Simulation summary

Q: What does HSE06 give for a Ni-for-Ti substitution in O3SrTi (space group Pm) (1 of 6 replaced)?
A: The calculated occupied-unoccupied gap is 1.853 eV.

Q: What does WC give for ordered In0.5Ga0.5As0.5Sb0.5(11-20) surface (space group R3m) (d_slab = 8.5 Å)?
A: The IP is 4.68 eV.

Q: What does PBEsol give for a neutral O vacancy (next to 2 Nb) in Pb2TiNbO6 (space group P4/mmm) (30-atom cell, from the pure elements)?
A: The E_f is 5.28 eV.

Q: What does HSE03 give for CsPbBrCl2 (space group P4/mmm) (remark: doubtful: it includes the strain energy of another functional's geometry)?
A: The ΔE_mix vs. Pm-3m CsPbBr3 and Pm-3m CsPbCl3 is 2.073 meV/atom.

Task: estimate the PBEsol result for a vanadium-for-Ti substitution in ordered PbZr0.5Ti0.5O3 (space group P4mm) (1 of 4 replaced).
Answer: unit-cell parameter a 3.986 Å, c lattice constant 8.409 Å, mean dopant–nearest-neighbour distance 1.680 Å and volumetric strain based on volume per atom -0.455 %

Task: estimate the PET-OMat-S (machine-learned potential) result for the (11-20) surface of In2Bi (space group P63/mmc) (5.5 Å film).
Answer: surface energy 0.30 J/m2

Q: What does LDA give for a neutral Ge-on-C antisite in Si2CGe (space group R3m) (28-atom cell)?
A: The mean density of states in a window of roughly ±0.4 eV centred on E_F is 0.100 states/eV per atom.

Task: estimate the PBE result for AsGa2N(11-20) surface (space group R3m) (d_slab = 5.4 Å).
Answer: IP 4.90 eV

Task: estimate the PBEsol result for the (10-11) surface of GeP3 (space group R-3m) (5.1 Å film).
Answer: surface energy 0.49 J/m2

Task: estimate the PBE result for CGe2Si2Sn (space group Imm2).
Answer: volume per atom 19.8 Å^3/atom

Task: estimate the PBE+D3(BJ) result for IrTe2 (space group C2/m) (biaxially strained by +0.75% in the (11-20) plane).
Answer: mean density of states in a window of roughly ±0.4 eV centred on E_F 0.531 states/eV per atom

Task: estimate the LDA result for HfSi2N4 (space group R3m).
Answer: heat of formation -1.33 eV per atom

Task: estimate the HSE06 result for Al6CIn3N8 (space group P1) (dopants far apart).
Answer: calculated occupied-unoccupied gap 0.972 eV, total magnetic moment per cell 2 μB and max. atomic spin moment m_s 0.403 μB

Task: estimate the r²SCAN+D3(BJ) result for the (11-20) surface of InAlPSb (space group P3m1) (8.5 Å film) (remark: doubtful: it includes the strain energy of another functional's geometry).
Answer: surface energy 0.44 J/m2

Task: estimate the PBEsol result for the (001) surface of Ni2Cu3 (space group C2/m) (12.0 Å film) (remark: doubtful).
Answer: mean density of states in a window of roughly ±0.2 eV centred on E_F 0.937 states/eV per atom

Q: What does r²SCAN+rVV10 give for Sb3ScSe2Te4 (space group Pm) (remark: doubtful)?
A: The effective mass of electrons is 0.30 m_0.